First-principles data

tetragonal HfV$_{2}$Ga$_{4}$ [I4/mmm]
functional: r2SCAN
atomic volume: 15.3 Å³ per atom

2H-AuAlO$_{2}$ [P6$_{3}$/mmc]
functional: r2SCAN
E$_{f}$: -2.08 eV per atom

(001)-oriented triclinic Mo$_{2}$AlGe$_{3}$ surface [P1]
functional: r2SCAN
specific surface energy: 1.86 J/m²

orthorhombic LiGe$_{2}$N$_{3}$ [Cmc2$_{1}$]
functional: an optimally tuned hybrid (PBE-based)
tuned fraction of short-range exact exchange: 24.5 %
spread of the Wannier function used for tuning: 1.43 Å²

La2NHCl2 [Ibam], S on Cl's site
functional: the study of a defect (r²SCAN, against HSE06's band edges)
E$_{f}$(defect) at E$_{F}$ = (E$_{V}$ + E$_{C}$)/2 for the most favorable chemical potentials: 1.12 eV

tetragonal Sc$_{2}$TiPt$_{3}$ [P4/mmm]
functional: r2SCAN
mass per unit volume: 11.66 g cm⁻³
signed distance to the hull of all other phases (positive above): 77 meV per atom
E$_{coh}$: 6.11 eV per atom
Fermi-level density of states: 0.73 per eV per atom

monoclinic Cd$_{2}$Zn$_{2}$Te$_{3}$Se [C2], point defect Li$_{\mathrm{i}}$
functional: r2SCAN
remark: may include the filling of a band
binding energy (BE) of one additional Li atom: -0.12 eV
voltage for inserting one lithium atom: -0.12 V

Co2PrGe2 [I4/mmm]
functional: r2SCAN
remark: 4f moments left out
site magnetic moment (max.): 1.12 μB
spontaneous magnetization: 0.00 T
absolute value of the spin polarization at E$_{F}$: 0.00 %
energy of the lowest non-ferromagnetic order relative to the ferromagnetic state: -30 meV per magnetic atom

(001)-oriented tetragonal Mn$_{3}$Al surface [I4/mmm]
functional: r2SCAN
remark: on the Mn side of (001), with the saddle 0.08 eV below the gas
dissociative adsorption barrier of gas-phase N$_{2}$ (r2SCAN): 0.00 eV

Ag3Sn2Te4 [C2/c], (021) surface
functional: r²SCAN+rVV10
work function φ: 4.86 eV

orthorhombic Bi$_{2}$O$_{2}$(SO$_{3}$) [Aem2]
functional: r²SCAN+rVV10
magnetic moment per atom: 0.00 μB per atom

Ge2Te2Se [Fdd2]
functional: r²SCAN+rVV10
G-modulus: 9 GPa
E: 23 GPa

(210)-oriented orthorhombic BeAl$_{2}$SiN$_{4}$ surface [Pmn2$_{1}$]
functional: r2SCAN
specific surface energy: 2.33 J/m²

LaVO4 [P21/c], (130) surface
functional: r2SCAN
specific surface energy: 0.65 J/m²

PmI3 [P63/mmc], I vacancy
functional: the study of a defect in DD-RSH-CAM (with r²SCAN+rVV10's lattice and size correction)
remark: 4f levels left out
deepest defect level from the nearest band edge (DD-RSH-CAM): 0.95 eV
DD-RSH-CAM depth of the anion-vacancy donor level below the CBM: 0.95 eV

tetragonal Ta$_{4}$N$_{5}$ [I4/m]
functional: r2SCAN
atomic volume: 11.2 Å³ per atom